formula, system, theory, remark, "core-level Ga 2p3/2 binding energy (from the vacuum level of the adsorbate-free surface, calibrated to one measured line) [eV]"
clean a-InGaZnO4 slab, "surface Ga atom (bonded to 3 O, and to O of the adsorbate; 2.0 Å below the adsorbate-free surface's top heavy atom) beside intact adsorbed hexafluoroacetylacetone (enol), at a coverage of 0.86/nm²", r²SCAN ΔSCF on r²SCAN+rVV10 geometries, "its lab check passed, but had no case like this; one small patch, and a learned potential made the glass; its calibration, in a metal, may not carry over; at best metastable, as a reacted form is lower; a bond of the surface opens", 1123.68